Computed values

Task: estimate the r2SCAN result for yttrium-doped wurtzite AlN (8.33% of cation sites) ((0001) film, equibiaxial strain -2%, one SQS realization (Al₄₄Y₄N₄₈), single polarization domain) (remark: not checked against measurements).
Answer: piezoelectric coefficient e33 1.28 C/m², piezoelectric coefficient e31 -0.75 C/m², piezoelectric coefficient e15 -0.49 C/m² and piezoelectric modulus e31,f of a laterally clamped film -1.16 C/m²

Q: What does LDA give for gadolinium-doped wurtzite Al₀.₆₇Sc₀.₃₃N (16.7% of cation sites) (cell and ions relaxed to zero stress, one Al₂₄Sc₁₆Gd₈N₄₈ SQS cell, single ferroelectric domain) (remark: not checked against measurements)?
A: The piezoelectric coefficient e33 is 3.05 C/m², the piezoelectric coefficient e31 is -0.84 C/m², the piezoelectric coefficient e15 is -0.28 C/m² and the piezoelectric modulus e31,f of a laterally clamped film is -3.34 C/m².

Task: estimate the HSE06 result for Co-substituted polar orthorhombic Hf₀.₅Zr₀.₅O₂ with Co on 3.12% of cation sites and 1.56% of the O sites vacant to compensate it (cell and ions relaxed to zero stress, single Zr₁₆Hf₁₅CoO₆₃ SQS cell, single-domain state, 1 along the long axis, 3 along P measured from the fluorite phase) (remark: not checked against measurements).
Answer: piezoelectric coefficient e33 -1.20 C/m², piezoelectric coefficient e31 -1.79 C/m², piezoelectric coefficient e32 -1.57 C/m², piezoelectric coefficient e15 -0.30 C/m² and piezoelectric coefficient e24 0.56 C/m²

Q: What does r2SCAN+rVV10 give for w-ZnO with 8.33% Ga and 4.17% compensating vacancies on the cation sublattice (cell and ions relaxed to zero stress, one Zn₄₂Ga₄O₄₈ SQS cell, single ferroelectric domain) (remark: not checked against measurements)?
A: The piezoelectric coefficient e33 is 1.34 C/m², the piezoelectric coefficient e31 is -0.65 C/m², the piezoelectric coefficient e15 is -0.50 C/m² and the piezoelectric modulus e31,f of a laterally clamped film is -1.35 C/m².

Task: estimate the LDA result for La/Ta co-substituted Pca2₁ Hf₀.₅Zr₀.₅O₂ (La on 6.25% of cation sites, Ta on 6.25% of cation sites) ((001) film, -2% biaxial strain, Hf₁₄Zr₁₄La₂Ta₂O₆₄ SQS cell, single domain, axis 1 = long axis, axis 3 ∥ P (fluorite reference)) (remark: not checked against measurements).
Answer: piezoelectric coefficient e33 -1.22 C/m², piezoelectric coefficient e31 -0.67 C/m², piezoelectric coefficient e32 -1.43 C/m², piezoelectric coefficient e15 0.05 C/m² and piezoelectric coefficient e24 1.01 C/m²

Task: estimate the LDA result for Ca/Nb co-substituted Pca2₁ ZrO₂ (Ca on 3.12% of cation sites, Nb on 6.25% of cation sites) (cell and ions relaxed to zero stress, single Zr₂₉Nb₂CaO₆₄ SQS cell, single-domain state, 1 along the long axis, 3 along P measured from the fluorite phase) (remark: not checked against measurements).
Answer: piezoelectric coefficient e33 -1.74 C/m², piezoelectric coefficient e31 -1.30 C/m², piezoelectric coefficient e32 -1.71 C/m², piezoelectric coefficient e15 -0.18 C/m² and piezoelectric coefficient e24 0.82 C/m²

Task: estimate the r2SCAN+rVV10 result for beryllium-doped wurtzite ZnO (41.7% of cation sites) (cell and ions relaxed to zero stress, one Zn₂₈Be₂₀O₄₈ SQS cell, single ferroelectric domain) (remark: not checked against measurements).
Answer: piezoelectric coefficient e33 0.86 C/m², piezoelectric coefficient e31 -0.53 C/m², piezoelectric coefficient e15 -0.36 C/m² and piezoelectric modulus e31,f of a laterally clamped film -0.90 C/m²

Task: estimate the r2SCAN result for polar orthorhombic (Pca21) HfO2 with Ce on 6.25% of the cation sites ((111) film at +2% biaxial strain, one quasi-random Hf30Ce2O64 cell, single domain, axis 1 the long one and 3 along the polarization as counted from fluorite) (remark: not checked against measurements).
Answer: piezoelectric coefficient e33 -1.51 C/m², piezoelectric coefficient e31 -3.03 C/m², piezoelectric coefficient e32 -1.79 C/m², piezoelectric coefficient e15 -0.52 C/m² and piezoelectric coefficient e24 0.59 C/m²

Task: estimate the r2SCAN result for polar orthorhombic (Pca21) HfO2 with Y on 6.25% of the cation sites and compensating vacancies on 1.56% of the O sites ((001) film at 0% biaxial strain, one quasi-random Hf30Y2O63 cell, single domain, axis 1 the long one and 3 along the polarization as counted from fluorite) (remark: not checked against measurements).
Answer: piezoelectric coefficient e33 -1.21 C/m², piezoelectric coefficient e31 -1.60 C/m², piezoelectric coefficient e32 -1.38 C/m², piezoelectric coefficient e15 -0.26 C/m² and piezoelectric coefficient e24 0.59 C/m²

Q: What does HSE06 give for wurtzite Al0.75Sc0.25N with Ti on 18.8% of the cation sites and compensating vacancies on 6.25% of the cation sites (stress-free, one quasi-random Al24Sc12Ti9N48 cell, single domain) (remark: not checked against measurements)?
A: The piezoelectric coefficient e33 is 3.56 C/m², the piezoelectric coefficient e31 is -0.50 C/m², the piezoelectric coefficient e15 is -0.09 C/m² and the piezoelectric modulus e31,f of a laterally clamped film is -4.02 C/m².

Task: estimate the PBEsol result for wurtzite Ga0.75Sc0.25N with Gd on 4.17% of the cation sites (stress-free, one quasi-random Ga34Sc12Gd2N48 cell, single domain) (remark: not checked against measurements).
Answer: piezoelectric coefficient e33 1.65 C/m², piezoelectric coefficient e31 -0.52 C/m², piezoelectric coefficient e15 -0.28 C/m² and piezoelectric modulus e31,f of a laterally clamped film -1.34 C/m²

Q: What does PBEsol give for Mg-Zr co-doped wurtzite GaN with 8.33% Mg and 8.33% Zr on the cation sites ((0001) film, equibiaxial strain +2%, one SQS realization (Ga₄₀Mg₄Zr₄N₄₈), single polarization domain) (remark: not checked against measurements)?
A: The piezoelectric coefficient e33 is 1.58 C/m², the piezoelectric coefficient e31 is -0.31 C/m², the piezoelectric coefficient e15 is -0.19 C/m² and the piezoelectric modulus e31,f of a laterally clamped film is -0.86 C/m².

Q: What does PBEsol give for wurtzite Al0.75Sc0.25N with B on 8.33% of the cation sites (stress-free, one quasi-random Al32Sc12B4N48 cell, single domain) (remark: not checked against measurements)?
A: The piezoelectric coefficient e33 is 2.38 C/m², the piezoelectric coefficient e31 is -0.59 C/m², the piezoelectric coefficient e15 is -0.27 C/m² and the piezoelectric modulus e31,f of a laterally clamped film is -1.88 C/m².

Task: estimate the LDA result for w-Al₀.₆₇Sc₀.₃₃N with 6.25% Hf and 2.08% compensating vacancies on the cation sublattice (cell and ions relaxed to zero stress, one Al₂₈Sc₁₆Hf₃N₄₈ SQS cell, single ferroelectric domain) (remark: not checked against measurements).
Answer: piezoelectric coefficient e33 3.14 C/m², piezoelectric coefficient e31 -0.76 C/m², piezoelectric coefficient e15 -0.21 C/m² and piezoelectric modulus e31,f of a laterally clamped film -3.40 C/m²

Q: What does r2SCAN+rVV10 give for wurtzite AlN with Ca on 8.33% of the cation sites and Hf on 8.33% of the cation sites ((0001) film at +1% biaxial strain, one quasi-random Al40Ca4Hf4N48 cell, single domain) (remark: not checked against measurements)?
A: The piezoelectric coefficient e33 is 1.97 C/m², the piezoelectric coefficient e31 is -0.60 C/m², the piezoelectric coefficient e15 is -0.27 C/m² and the piezoelectric modulus e31,f of a laterally clamped film is -1.46 C/m².

Q: What does r2SCAN give for La/Nb co-substituted Pca2₁ HfO₂ (La on 3.12% of cation sites, Nb on 3.12% of cation sites) (cell and ions relaxed to zero stress, single Hf₃₀LaNbO₆₄ SQS cell, single-domain state, 1 along the long axis, 3 along P measured from the fluorite phase) (remark: not checked against measurements)?
A: The piezoelectric coefficient e33 is -1.39 C/m², the piezoelectric coefficient e31 is -2.16 C/m², the piezoelectric coefficient e32 is -1.52 C/m², the piezoelectric coefficient e15 is -0.33 C/m² and the piezoelectric coefficient e24 is 0.67 C/m².

Q: What does r2SCAN+rVV10 give for wurtzite Al0.75Sc0.25N with Hf on 6.25% of the cation sites and compensating vacancies on 2.08% of the cation sites ((0001) film at -1% biaxial strain, one quasi-random Al32Sc12Hf3N48 cell, single domain) (remark: not checked against measurements)?
A: The piezoelectric coefficient e33 is 2.52 C/m², the piezoelectric coefficient e31 is -0.71 C/m², the piezoelectric coefficient e15 is -0.28 C/m² and the piezoelectric modulus e31,f of a laterally clamped film is -2.11 C/m².

Task: estimate the r2SCAN+rVV10 result for magnesium-doped wurtzite ZnO (50% of cation sites) (cell and ions relaxed to zero stress, one Zn₂₄Mg₂₄O₄₈ SQS cell, single ferroelectric domain) (remark: not checked against measurements).
Answer: piezoelectric coefficient e33 1.54 C/m², piezoelectric coefficient e31 -0.66 C/m², piezoelectric coefficient e15 -0.46 C/m² and piezoelectric modulus e31,f of a laterally clamped film -1.57 C/m²

Q: What does PBEsol give for Sr-Hf co-doped wurtzite GaN with 4.17% Sr and 4.17% Hf on the cation sites (cell and ions relaxed to zero stress, one Ga₄₄Sr₂Hf₂N₄₈ SQS cell, single ferroelectric domain) (remark: not checked against measurements)?
A: The piezoelectric coefficient e33 is 0.93 C/m², the piezoelectric coefficient e31 is -0.43 C/m², the piezoelectric coefficient e15 is -0.30 C/m² and the piezoelectric modulus e31,f of a laterally clamped film is -0.72 C/m².

Task: estimate the r2SCAN result for wurtzite Al0.75Sc0.25N with Ti on 8.33% of the cation sites and C on 8.33% of the anion sites (stress-free, one quasi-random Al32Sc12Ti4C4N44 cell, single domain) (remark: not checked against measurements).
Answer: piezoelectric coefficient e33 2.51 C/m², piezoelectric coefficient e31 -0.68 C/m², piezoelectric coefficient e15 -0.19 C/m² and piezoelectric modulus e31,f of a laterally clamped film -2.14 C/m²

Q: What does r2SCAN give for Al–Y co-doped polar o-phase ZrO₂ (Pca2_1) with Al on 3.12% and Y on 3.12% of cation sites, compensated by vacancies on 1.56% of O sites (cell and ions relaxed to zero stress, single Zr₃₀AlYO₆₃ SQS cell, single-domain state, 1 along the long axis, 3 along P measured from the fluorite phase) (remark: not checked against measurements)?
A: The piezoelectric coefficient e33 is -1.46 C/m², the piezoelectric coefficient e31 is -1.91 C/m², the piezoelectric coefficient e32 is -1.74 C/m², the piezoelectric coefficient e15 is -0.26 C/m² and the piezoelectric coefficient e24 is 0.80 C/m².

Q: What does PBEsol give for Mg-Hf co-doped wurtzite AlN with 25% Mg and 25% Hf on the cation sites (cell and ions relaxed to zero stress, one Al₂₄Mg₁₂Hf₁₂N₄₈ SQS cell, single ferroelectric domain) (remark: not checked against measurements)?
A: The piezoelectric coefficient e33 is 3.51 C/m², the piezoelectric coefficient e31 is -0.75 C/m², the piezoelectric coefficient e15 is -0.25 C/m² and the piezoelectric modulus e31,f of a laterally clamped film is -4.06 C/m².

Task: estimate the r2SCAN result for Sc-substituted polar orthorhombic ZrO₂ with Sc on 6.25% of cation sites and 1.56% of the O sites vacant to compensate it ((111) film, +2% biaxial strain, Zr₃₀Sc₂O₆₃ SQS cell, single domain, axis 1 = long axis, axis 3 ∥ P (fluorite reference)) (remark: not checked against measurements).
Answer: piezoelectric coefficient e33 -1.35 C/m², piezoelectric coefficient e31 -2.85 C/m², piezoelectric coefficient e32 -2.16 C/m², piezoelectric coefficient e15 -0.40 C/m² and piezoelectric coefficient e24 0.77 C/m²

Q: What does LDA give for lanthanum-doped wurtzite AlN (33.3% of cation sites) ((0001) film, equibiaxial strain +1%, one SQS realization (Al₃₂La₁₆N₄₈), single polarization domain) (remark: not checked against measurements)?
A: The piezoelectric coefficient e33 is 1.48 C/m², the piezoelectric coefficient e31 is -0.85 C/m², the piezoelectric coefficient e15 is -0.82 C/m² and the piezoelectric modulus e31,f of a laterally clamped film is -1.53 C/m².

Q: What does PBEsol give for Sr-Ge co-doped wurtzite AlN with 8.33% Sr and 8.33% Ge on the cation sites (cell and ions relaxed to zero stress, one Al₄₀Sr₄Ge₄N₄₈ SQS cell, single ferroelectric domain) (remark: not checked against measurements)?
A: The piezoelectric coefficient e33 is 1.39 C/m², the piezoelectric coefficient e31 is -0.47 C/m², the piezoelectric coefficient e15 is -0.42 C/m² and the piezoelectric modulus e31,f of a laterally clamped film is -0.94 C/m².

Task: estimate the r2SCAN result for scandium-doped wurtzite AlN (29.2% of cation sites) (cell and ions relaxed to zero stress, one Al₃₄Sc₁₄N₄₈ SQS cell, single ferroelectric domain).
Answer: piezoelectric coefficient e33 2.23 C/m², piezoelectric coefficient e31 -0.70 C/m², piezoelectric coefficient e15 -0.25 C/m² and piezoelectric modulus e31,f of a laterally clamped film -1.92 C/m²

Q: What does PBEsol give for wurtzite GaN with Sc on 20.8% of the cation sites (stress-free, one quasi-random Ga38Sc10N48 cell, single domain) (remark: not checked against measurements)?
A: The piezoelectric coefficient e33 is 1.28 C/m², the piezoelectric coefficient e31 is -0.49 C/m², the piezoelectric coefficient e15 is -0.28 C/m² and the piezoelectric modulus e31,f of a laterally clamped film is -1.00 C/m².

Task: estimate the r2SCAN result for wurtzite Al₀.₆₇Sc₀.₃₃N with 12.5% Ca on the cation sublattice compensated by V_N on 4.17% of N sites (cell and ions relaxed to zero stress, one Al₂₆Sc₁₆Ca₆N₄₆ SQS cell, single ferroelectric domain) (remark: not checked against measurements; linear only in small strains).
Answer: piezoelectric coefficient e33 2.90 C/m², piezoelectric coefficient e31 -0.64 C/m², piezoelectric coefficient e15 -0.26 C/m² and piezoelectric modulus e31,f of a laterally clamped film -2.82 C/m²

Task: estimate the r2SCAN result for Er-substituted polar orthorhombic ZrO₂ with Er on 18.8% of cation sites and 4.69% of the O sites vacant to compensate it (cell and ions relaxed to zero stress, single Zr₂₆Er₆O₆₁ SQS cell, single-domain state, 1 along the long axis, 3 along P measured from the fluorite phase) (remark: not checked against measurements; the polar phase is strongly distorted; a more distorted form of the stress-free polar phase is lower).
Answer: piezoelectric coefficient e33 0.09 C/m², piezoelectric coefficient e31 0.71 C/m², piezoelectric coefficient e32 -0.26 C/m², piezoelectric coefficient e15 0.23 C/m² and piezoelectric coefficient e24 0.83 C/m²

Q: What does r2SCAN give for In-substituted polar orthorhombic HfO₂ with In on 12.5% of cation sites and 3.12% of the O sites vacant to compensate it (cell and ions relaxed to zero stress, single Hf₂₈In₄O₆₂ SQS cell, single-domain state, 1 along the long axis, 3 along P measured from the fluorite phase) (remark: not checked against measurements)?
A: The piezoelectric coefficient e33 is -1.14 C/m², the piezoelectric coefficient e31 is -1.65 C/m², the piezoelectric coefficient e32 is -1.15 C/m², the piezoelectric coefficient e15 is -0.19 C/m² and the piezoelectric coefficient e24 is 0.57 C/m².

Q: What does PBEsol give for wz-GaN ((0001) film, -2% biaxial strain, single-domain) (remark: not checked against measurements)?
A: The piezoelectric coefficient e33 is 0.55 C/m², the piezoelectric coefficient e31 is -0.63 C/m², the piezoelectric coefficient e15 is -0.40 C/m² and the piezoelectric modulus e31,f of a laterally clamped film is -0.76 C/m².

Q: What does PBEsol give for gallium-doped wurtzite Al₀.₇₅Sc₀.₂₅N (16.7% of cation sites) ((0001) film, equibiaxial strain -1%, one SQS realization (Al₂₈Sc₁₂Ga₈N₄₈), single polarization domain) (remark: not checked against measurements)?
A: The piezoelectric coefficient e33 is 1.78 C/m², the piezoelectric coefficient e31 is -0.72 C/m², the piezoelectric coefficient e15 is -0.36 C/m² and the piezoelectric modulus e31,f of a laterally clamped film is -1.57 C/m².